DFT results

r2SCAN+rVV10 gives a 3-atom Sb cluster on Al(111) (lowest flat-lying form) a closest Sb···Sb contact within the cluster of 3.11 angstrom, a shortest distance to a surface Al atom of 2.69 angstrom, a Hirshfeld net spin population N↑ − N↓ of the cluster of 0.0 Bohr magnetons and a cluster adhesion energy referenced to the unrelaxed gas-phase cluster in its supported shape (positive means bound) of 6.89 eV.
r2SCAN+rVV10 gives cluster of 5 Sb atoms on Ag(111) (energetically preferred flat adsorption geometry) a closest Sb···Sb contact within the cluster of 2.88 angstrom, a shortest distance to a surface Ag atom of 2.81 angstrom, a net Bader charge of the cluster of 0.19 e, a Hirshfeld net spin population N↑ − N↓ of the cluster of 0.0 Bohr magnetons and a cluster adhesion energy referenced to the unrelaxed gas-phase cluster in its supported shape (positive means bound) of 6.79 eV.